We ran DFT-LDA on monoclinic Sc₄SiAsS₂ (P2/m) and found that its DOS near EF (about ±0.4 eV) is 0.303 states/eV per atom.
We ran SevenNet-l3i5 (machine-learned potential) on monoclinic Cs₂Cd₂SnTe₄ (C2/m) and found that its incompressibility is 14 GPa.
We ran r²SCAN on rhombohedral Pt₄As₇N (R3) (remark: doubtful: it includes the strain energy of another functional's geometry) and found that its formation energy from the elements is -0.3 eV atom⁻¹.
When F_N (site 1 of 3) in monoclinic Zr₆N₅ (C2/m) (site fraction 1/15) is calculated with r²SCAN, the substitution energy E_sub is 0.6 eV.
We ran GGA-PBEsol on neutral V_S (site 1 of 8) in monoclinic ordered Hg₀.₁₂₅Zn₀.₈₇₅S (Cm) (relative to the pure elements, supercell of 32 atoms) and found that its ΔEf is 3.8 eV.
When Mg substituting for Pd in PdNiGe (P4/nmm) (1 in 8) is calculated with GGA-PBEsol, the DOS near EF (about ±0.4 eV) is 0.388 states/eV per atom.
When Zr_Hf (14-fold site) in cubic Hf₄O (Pm3̄m) (site fraction 1/32) is calculated with r2SCAN+D3(BJ)+SOC (remark: doubtful: it includes the strain energy of another functional's geometry), the substitution energy E_sub is -0.1 eV.
When Hf_La in rhombohedral LaZnSbS (R3̄m) (site fraction 1/8) is calculated with r²SCAN, the unit-cell parameter a is 4.588 angstrom, the unit cell dimension c is 34.67 angstrom, the mean distance between the dopant and its 4 nearest neighbours is 2.498 angstrom and the lattice volume change on a per-atom basis is -2.486 %.
When neutral V_C in rhombohedral NpB₂C (R3̄m) (24 atoms per supercell) is calculated with GGA-PBEsol, the DOS near EF (about ±0.4 eV) is 1.258 states/eV per atom, the spin polarization P close to the Fermi level is 70.78 %, the net magnetic moment of the simulation cell (spin only) is 18.24 Bohr magnetons and the max. atomic spin moment ms is 2.756 Bohr magnetons.
We ran r²SCAN on a (101̄0)-oriented surface of hexagonal Hf₆PdGa₂ (P6̄2m) (6.7 Å slab) and found that its DOS near EF (about ±0.2 eV) is 1.062 states/eV per atom.
When a (100) film of HfNbAg (about 8 Å thick) is calculated with HSE, the theoretical bandgap is 0.0 eV.
When the (001) surface of MgAl2GeO6 (C2/c) (10.0 Å film) is calculated with r²SCAN, the theoretical bandgap is 3.3 eV.
We ran BLYP on Sr substituting for Mg in MgVO2 (I41/amd) (1 in 8) and found that its net magnetic moment of the simulation cell (spin only) is 0.000 Bohr magnetons and its max. atomic spin moment ms is 2.378 Bohr magnetons.
We ran r²SCAN on monoclinic Cd₂HgZn₂S₅ (Cm) and found that its average electron effective mass is 0.15 m_e.
We ran GGA-PBEsol on Mo_Ta in rhombohedral NaBi₂TaO₆ (R3) (site fraction 1/4) and found that its substitution energy E_sub is 3.7 eV.
We ran r²SCAN on Ru_Nb in lithium niobite (LiNbO₂) (site fraction 1/8) and found that its unit-cell parameter a is 2.923 angstrom, its unit cell dimension c is 10.40 angstrom, its mean distance between the dopant and its 6 nearest neighbours is 2.253 angstrom and its lattice volume change on a per-atom basis is 0.496 %.